Computed values

CuCo₂Ti₃ in P3̄m1, No. 164 by DFT (r2SCAN) → elastic constant C13 88.57 GPa, elastic constant C33 275.3 GPa, elastic constant C44 61.97 GPa, highest spin moment of any atom 1.485 μB, VRH Poisson's ratio 0.300, longitudinal wave velocity of the polycrystalline aggregate 6.084 km s⁻¹
RuKTeO₆ in P312, No. 149 by DFT-PBEsol (remark: not the ground state) → elastic constant C13 19.33 GPa, elastic constant C33 42.53 GPa, elastic constant C44 13.91 GPa, highest spin moment of any atom 1.448 μB, VRH Poisson's ratio 0.299, longitudinal wave velocity of the polycrystalline aggregate 4.489 km s⁻¹
Ni₄Pd in I4/mmm, No. 139 by DFT-PBEsol → elastic constant C13 187.1 GPa, elastic constant C33 277.3 GPa, elastic constant C44 135.7 GPa, highest spin moment of any atom 0.693 μB, VRH Poisson's ratio 0.314, longitudinal wave velocity of the polycrystalline aggregate 5.884 km s⁻¹
Zn₄HgMgTe₆ in P3m1, No. 156 by DFT-PBEsol → elastic constant C13 27.42 GPa, elastic constant C33 88.85 GPa, elastic constant C44 14.71 GPa, VRH Poisson's ratio 0.321